Calculated properties

Task: estimate the r2SCAN+rVV10 shifted to the HSE06 gap result for Rb2SmHoSe4 [P2/m] (remark: 4f levels left out).
Answer: calculated optical absorption onset relative to E_g 0.67 eV, photon energy at which the direct absorption coefficient reaches 10 μm⁻¹ 3.46 eV, direct-transition absorption coefficient α(589 nm) 0.00 per μm and ideal solar cell efficiency for a 0.5 μm thick absorber with direct absorption only 2.2 %

Task: estimate the hybrid DFT (HSE06) result for Ag2AuAsS4 [I-4].
Answer: calculated lowest direct bandgap 0.91 eV, calculated band gap including spin-orbit coupling 0.82 eV and calculated smallest same-k valence-to-conduction gap with SOC 0.82 eV

Q: What does DFT (r2SCAN) give for Pd7AuAs2 [I4/mmm]?
A: The colour parameter L* is 77, the a* value is 2, the CIE 1976 b* coordinate is 0.00 and the chroma in the CIE L*a*b* colour space is 2.

Q: What does DFT (r2SCAN) give for Y2GaAs [Cmcm]?
A: The mean imaginary part of the interband dielectric function from 800 to 2500 nm is 10.

Q: What does DFT (r2SCAN) give for YIrCuSi2 [I-4m2]?
A: The average net Bader charge per Y atom is 1.75 e, the average net Bader charge per Ir atom is -1.93 e, the average net Bader charge per Cu atom is -0.14 e and the average net Bader charge per Si atom is 0.16 e.

Q: What does r2SCAN+rVV10 give for C14H14O2Se [P-1]?
A: The selenium 4p occupation number per atom is 3.9 and the occupied Se 4p band center relative to the valence band maximum is -2.76 eV.

Q: What does r2SCAN+rVV10 give for Ba2CaTe2 [P4/mbm]?
A: The absorptive part of the interband relative permittivity at 3 eV is 3.0 and the absorptive part of the interband relative permittivity at 5 eV is 9.8.

Q: What does r2SCAN+rVV10 give for cadmium dibromide (CdBr2) [R-3m]?
A: The ab-plane hole mass is 2.6 mₑ and the hole effective mass along [001] is 3.0 mₑ.

Q: What does r2SCAN+rVV10 give for C16H18N2O [P-1]?
A: The average electron effective mass is 18.00 mₑ.

Task: estimate the DFT (r2SCAN) result for Sc5Co2As [I4/mcm].
Answer: magnitude of the As quadrupole coupling constant 44.6 MHz and maximum arsenic nuclear quadrupole resonance (NQR) frequency 22.3 MHz

Task: estimate the DFT (r2SCAN) result for MgRuZn6 [C2/m].
Answer: ħω_p 3.95 eV, v_F,rms 5.69 ×10⁵ m/s, ρ_0λ product 18.8 ×10⁻¹⁶ Ω m², min. plasma freq. 3.28 eV, Drude plasma energy (maximum over directions) 4.70 eV and ρλ along the most favorable axis 13.5 ×10⁻¹⁶ Ω m²

Q: What does r2SCAN+rVV10 give for Sb4O2S3 [P-1]?
A: The average atomic basin volume of antimony from Bader analysis is 24.8 Å³, the average atomic basin volume of oxygen from Bader analysis is 14.4 Å³ and the average atomic basin volume of sulfur from Bader analysis is 29.0 Å³.

Task: estimate the DFT (r2SCAN) result for Ba3TeO4Cl2 [Amm2].
Answer: average electron effective mass 1.70 mₑ

Task: estimate the r2SCAN+rVV10 result for AgSb2TeS3 [R-3m].
Answer: unscreened Drude plasma energy 1.84 eV, minimum unscreened plasma energy over polarizations 1.71 eV, lowest-energy plasmon 16.43 eV, solar-weighted absorptance of an optically thick sample 62 %, VLT (10 nm film) 33 % and energy width ΔE of the hyperbolic window 0.00 eV

Task: estimate the DFT (r2SCAN) result for Y8As3Se5 [R-3m].
Answer: shortest Y–As bond length 2.84 angstrom and shortest Y–Se bond length 2.90 angstrom

Q: What does DFT (r2SCAN) give for Hf2TiNiCu2Al3 [Amm2]?
A: The cell volume per atom is 15.4 A^3/atom.